Computed values

PBEsol + a wind-force scattering model run on Al3Ir [P63/mmc, no. 194], migration of a lattice Al atom into a neighboring V_Al site, 2.64 Å hop from the Al 4f site to a symmetry-equivalent site, Δr = (0, 0, 0.34) in fractional coordinates (remark: the same calculation in r2SCAN missed its lab check; the lattice has imaginary phonons in one or more functionals; the scattering model may not suit this case; its sign is often wrong in transition metals) finished: wind effective valence times resistivity, K, with the current parallel to the atomic jump (negative sign for a wind force along the electron flow) = -179 uOhm cm
r2SCAN run on a-In-Ga-O (cation ratio In:Ga = 1:1), O atom (bonded to 2 In and 2 Ga; to 1 In and 2 Ga without the defect; 2.60 Å from the defect) at interstitial H (charge +1; as a hydroxyl; nearest metals In at 2.6 Å, Ga at 2.8 Å, In at 2.8 Å, Ga at 3.0 Å and Ga at 3.0 Å) (remark: such values missed their lab check; a learned potential made the glass) finished: ¹⁷O QCC (C_Q) = 4.01 MHz, quadrupolar asymmetry parameter ηQ = 0.66
RPBE//rev-vdW-DF2 run on an adlayer of PF3 on Ir(111), 1.03 nm² cell finished: average adsorption energy per adsorbate at a coverage of 6.8 nm⁻² (negative if bound) = -0.11 eV
r2SCAN run on HfO2:Dy (Pca2₁, 6.25% cation-site substitution, 1.56% of O sites vacant for charge balance), cell and ions relaxed to zero stress, single Hf30Dy2O63 SQS cell, single-domain state, 1 along the long axis, 3 along P measured from the fluorite phase (remark: not checked against measurements) finished: elastic constant C11 = 365 GPa, elastic constant C22 = 394 GPa, elastic constant C33 = 393 GPa, elastic constant C23 = 129 GPa, elastic constant C13 = 109 GPa, elastic constant C12 = 142 GPa
ωB97M-V//ωB97X-D3(BJ) run on the product complex of the gas-phase protolysis IrF6 + HN(CH3)2 → Ir(N(CH3)2)F5 + HF, quartet (remark: not checked against measurements; strong spin-orbit coupling is left out) finished: 298 K enthalpy referenced to the isolated reactants = -203.4 kJ/mol
r2SCAN run on amorphous phase of In-Ga-Zn-O with 1:2:1 cation stoichiometry, In atom (bonded to 6 O; 3.46 Å from the defect) at an O vacancy holding one H (charge +1; as H on metal; the missing O was bonded to 1 Ga and 3 Zn; nearest metals Zn at 1.7 Å, Zn at 1.9 Å, Zn at 2.1 Å, Ga at 2.7 Å and In at 3.5 Å) (remark: such values missed their lab check, which had only other elements; a learned potential made the glass) finished: ¹¹⁵In quadrupole coupling C_Q (eQV_zz/h) = 126 MHz, quadrupolar asymmetry parameter ηQ = 0.74
PBEsol ΔSCF on r2SCAN+rVV10 geometries run on hydroxylated m-HfO2(-111) slab with 2.3 singly coordinated and 2.3 bridge-bonded OH groups per nm² of surface, surface O atom (bonded to H and Hf, and to Si of the adsorbate; donating an H bond to Cl; 0.1 Å above the adsorbate-free surface's top heavy atom) beside reacted SiH3Cl (split into SiH3 (on Hf and O) and Cl (on Hf)), adsorption density 0.76 nm⁻² (remark: its lab check passed, but had no case like this; other products may be lower) finished: O 1s XPS peak position on a binding-energy scale zeroed at the adsorbate-free surface's vacuum level and calibrated with one measured line = 537.70 eV, ΔEB(O 1s) relative to the substrate line = 2.35 eV
r2SCAN+rVV10 run on wurtzite GaN with Sc on 33.3% of the cation sites, with the dopants filling whole columns along c, stress-free, Ga32Sc16N48 cell (remark: not checked against measurements) finished: c-axis longitudinal acoustic velocity with piezoelectric stiffening = 7.33 km/s
PBEsol on rescaled r2SCAN geometries (VASP) run on SiC [P63mc], interstitial Na at the quadruple Shockley stacking fault (4,4) on (0001), 4H polytype, Zhdanov numbers counted towards the Si face, charge +1 (remark: not checked against measurements; uncertain by about 0.01 eV from the potential step across the fault) finished: ΔE_seg (most stable site in or adjacent to the polar fault vs. the side where the guest is lower in energy, < 0 if bound) = 0.125 eV
RPBE on rescaled r2SCAN geometries run on zirconium nitride [Fm-3m, no. 225], C bound to the N vacancy (remark: not checked against measurements) finished: base-10 logarithm of the number of vacancies per host atom needed to bind half of the carbon atoms at 100 °C = -74.4, base-10 logarithm of the number of vacancies per host atom needed to bind half of the carbon atoms at 400 °C = -41.0, base-10 logarithm of the number of vacancies per host atom needed to bind half of the carbon atoms at 800 °C = -25.5
r2SCAN ΔSCF on r2SCAN+rVV10 geometries run on clean Cu(111) surface, Cl atom (bonded to B, and to Cu of the surface; one of 3 alike) of intact adsorbed BCl3, adsorption density 1.14 nm⁻² (remark: its lab check passed, but had no case like this) finished: binding energy Eb of the chlorine 2p3/2 level with respect to the Fermi energy after calibration to one experimental line = 199.15 eV
r2SCAN run on InAs [F-43m], perfect screw dislocation, Burgers vector 1/2⟨110⟩, line along ⟨110⟩, core structure: shuffle set, in the middle of a six-membered ring, dipole array with cores 21 Å apart (remark: not checked against measurements) finished: minimum relative change in atomic Voronoi volume at the dislocation core, relative to bulk = -2.9 %, max[(V_Voronoi − V_bulk)/V_bulk] over core atoms = 1.1 %
RPBE//rev-vdW-DF2 run on elementary step *AlH3(N(CH3)3) → *AlH3 + *N(CH3)3 on the (0001) surface of ruthenium (remark: it probably has a faster way to split) finished: intrinsic activation energy of the surface step, from the adsorbed reactant = 1.20 eV, ETS − E(gas-phase reactant) = -1.83 eV
a collision-limit estimate on ωB97M(2)//PBE0-D3(BJ) run on gas-phase reaction BCl2(NMe2) → BCl(NMe2) + Cl (remark: not checked against measurements) finished: log10 k∞ (s⁻¹), upper bound, 200 °C = -38.1, log10 k∞ (s⁻¹), upper bound, 300 °C = -28.4, log10 k∞ (s⁻¹), upper bound, 400 °C = -21.6
r2SCAN run on wurtzite AlN with Yb on 16.7% of the cation sites, stress-free, one quasi-random Al40Yb8N48 cell (remark: the same calculation in r2SCAN+rVV10 missed its lab check) finished: kt2 (electromechanical coupling) = 10.5 %
ωB97X-D3(BJ) run on gas-phase reaction MoOF4 + SiCl(OSiH3)3 → Mo(OSi(OSiH3)3)ClF4, second reactant: a molecular model of a chloride; surface modeled: silica finished: Hirshfeld charge q_Mo in reactant 1 = 1.13 e, reacting Si-Cl bond distance in reactant 2 = 2.06 angstrom, MBO of the reacting Si–Cl bond in reactant 2 = 1.12, q(Si) (Hirshfeld, reacting atom of reactant 2) = 0.57 e
r2SCAN ΔSCF on r2SCAN+rVV10 geometries run on α-quartz SiO2(0001) with 9.7 F per nm², surface Si atom (bonded to 4 O; 3.0 Å below the surface's top heavy atom; one of 7 alike) (remark: its lab check passed, but had no case like this) finished: Si 2p3/2 binding energy (referenced to the vacuum level, calibrated to one measured line) = 109.80 eV, ΔEB(Si 2p3/2) relative to the substrate line = 0.12 eV, Si 2p3/2 CLS in the initial-state approximation, relative to the substrate peak = 0.01 eV, final-state contribution to the Si 2p3/2 core-level shift relative to the substrate peak = 0.11 eV
optB86b-vdW on r2SCAN geometries run on scandium trialuminide [Pm-3m, no. 221], vacancy-assisted Na migration, on the Al sublattice, in a pair with one Al vacancy (remark: the same calculation in r2SCAN missed its lab check) finished: Q at fixed vacancy concentration = 0.95 eV
r2SCAN+rVV10 run on non-polar orthorhombic (Pbcn) Hf0.5Zr0.5O2 with Lu on 12.5% of the cation sites and Ta on 12.5% of the cation sites, stress-free, one quasi-random Hf12Zr12Lu4Ta4O64 cell (remark: not checked against measurements) finished: energy relative to the polar orthorhombic Pca2_1 phase = 63.4 meV per formula unit
r2SCAN+rVV10 run on amorphous ZrO2, reaction Zr-O + H2O → Zr-OH + H-O of one molecule with one Zr-O bond, at one 1.99 Å bond picked for a low transition state, with the attacked Zr bonded to 6 O, and the leaving O to 2 Zr at an angle of 119° to the bond (remark: not checked against measurements; a learned potential made the glass; other bonds change too; the search is unsure in glasses with a metal) finished: energy of the molecular precursor state relative to the gas-phase molecule plus the empty glass = -0.53 eV
r2SCAN+rVV10 run on GaMe3 adsorbed on Si0.5Ge0.5(100)-(2×1), with one Cl on each dimer atom, coverage 0.82 per nm², intact (remark: one random arrangement of the alloy; at best metastable, as a reacted form is lower in r2SCAN+rVV10) finished: shortest non-bonded adsorbate Ga to surface Cl distance = 2.94 angstrom
r2SCAN run on amorphous phase of In-Ga-Zn-O with 5:1:3 cation stoichiometry, O atom (bonded to 1 In, 1 Ga and 2 Zn; 3.82 Å from the defect) at interstitial H (charge -1; as H on metal; nearest metals In at 1.8 Å, Zn at 1.9 Å, In at 2.7 Å, Zn at 2.8 Å and Zn at 3.6 Å) (remark: such values missed their lab check; a learned potential made the glass; usually not the lowest form at this charge; the sign means little, as η is near 1) finished: ¹⁷O QCC (C_Q) = 2.40 MHz, quadrupolar asymmetry parameter ηQ = 0.90
B3LYP-D4/C-PCM run on the aqueous cleavage of the Ge-Ge bond of GeH2F-GeH3 (a cluster model of germanium) by F⁻, 3 further explicit waters, etchant at 1 mol/L, direct path with no adduct (remark: this method missed its lab check; ωB97M-V's barriers for Ge and SiGe are far above those from measured etch rates) finished: Gibbs free energy increase at 25 °C between the two points that define the ωB97M-V barrier = 143.3 kJ/mol
r2SCAN on r2SCAN+rVV10 geometries run on clean C54-TiSi2(001) slab, C atom (bonded to 2 C and O, and to Si of the surface) of intact adsorbed acetylacetone (enol), adsorption density 0.64 nm⁻² (remark: the thin slab distorts; the surface is metastable, as it has a lower form) finished: atoms-in-molecules (AIM) charge on C in the ground state = -0.16 e, net Bader charge of the core-ionized carbon atom, core-hole charge included = -0.82 e, core-hole-induced increase in the adsorbate's Bader electron count (overestimates CT) = 0.53
PBEsol ΔSCF on r2SCAN+rVV10 geometries run on pristine AlN(10-10), surface N atom (bonded to 3 Al, and to C of the adsorbate; 0.3 Å below the adsorbate-free surface's top heavy atom) beside intact adsorbed CO2, adsorption density 1.08 nm⁻² (remark: its lab check passed, but had no case like this) finished: N 1s XPS peak position on a binding-energy scale zeroed at the adsorbate-free surface's vacuum level and calibrated with one measured line = 402.76 eV, ΔEB(N 1s) relative to the substrate line = 1.40 eV
HSE06 + Boltzmann transport with a constant mean free path run on CuBe [Pm-3m], r2SCAN structure (remark: the same calculation in r2SCAN missed its lab check) finished: single-band carrier concentration at 295 K from the absolute value of the mean RH = 13.8 ×10²² cm⁻³, Hall mobility per nm of mean free path at 295 K = 0.713 cm²/Vs
r2SCAN run on amorphous phase of In-Ga-Zn-O with 2:1:2 cation stoichiometry, In atom (bonded to 5 O at 2.04 to 2.40 Å), pristine, quenched model 4 (remark: such values missed their lab check, which had only other elements; a learned potential made the glass) finished: ¹¹⁵In quadrupole coupling C_Q (eQV_zz/h) = 257 MHz, quadrupolar asymmetry parameter ηQ = 0.53
ωB97M-V/SMD//B3LYP-D4 run on attack of aqueous HF on Si(GeH3)(SiH3)(OH)–H (molecular model of SiGe) with Si–H bond rupture, 3 added explicit waters, c(etchant) = 1 mol/L, along the associative path (remark: this method missed its lab check) finished: Gibbs free energy of the reactant complex relative to the separated reactants at 25 °C = 22.4 kJ/mol, free energy of activation from the separated reactants to the first transition state at 25 °C (Si–F bond formation with 2 hydrogen transfers) = 58.3 kJ/mol, G_rel of the intermediate (adduct, 25 °C, separated reactants as reference) = 49.3 kJ/mol, free energy of the Si–H cleavage/H-transfer transition state TS2 at 25 °C relative to the reactants at infinite separation = 68.0 kJ/mol, G(product complex) − G(separated reactants) at 25 °C = -71.9 kJ/mol
r2SCAN run on amorphous InGaZnO4, Zn atom (bonded to 4 O; 3.78 Å from the defect) at interstitial H (charge -1; as H on metal; nearest metals Zn at 1.7 Å, Zn at 1.7 Å, In at 2.6 Å, Ga at 3.3 Å and Zn at 3.3 Å) (remark: such values missed their lab check; a learned potential made the glass; usually not the lowest form at this charge) finished: ⁶⁷Zn quadrupole coupling C_Q (eQV_zz/h) = -28.1 MHz, quadrupolar asymmetry parameter ηQ = 0.35
ωB97M-V//ωB97X-D3(BJ) run on gas-phase dissociative electron attachment e⁻ + WCpH → WH + Cp⁻ (remark: not checked against measurements) finished: 0 K thermochemical threshold energy = 2.35 eV
ωB97M-V//ωB97X-D3(BJ) run on gaseous Ni(CO)3(NMe3), name: tricarbonyl(trimethylamine)nickel finished: carbon 2p content of the orbital containing the added electron in the fragmented negative ion = 64 %, oxygen 2p content of the orbital containing the added electron in the fragmented negative ion = 24 %, fraction of the fragmented anion's excess-electron orbital lying outside the occupied free-atom shells = 12 %, square root of the mean-square radius of the fragmented anion's excess-electron orbital = 2.3 angstrom
harmonic transition-state theory on RPBE//rev-vdW-DF2 run on reaction Rh(cyclo[CCHCHCHCH])* → Rh* + cyclo[CCHCHCHCH]* on Si-terminated MnP-type RhSi(011) (axes b < a < c) (remark: the saddle has no imaginary mode on a rigid slab) finished: base-10 logarithm of the forward reaction rate constant in s⁻¹ at 200 °C = -3.1, base-10 logarithm of the forward reaction rate constant in s⁻¹ at 300 °C = -0.2, base-10 logarithm of the forward reaction rate constant in s⁻¹ at 400 °C = 1.8, log₁₀(k_−1/s⁻¹), reverse step, per site with θ = 1 for each reacting adsorbate, T = 300 °C = 9.4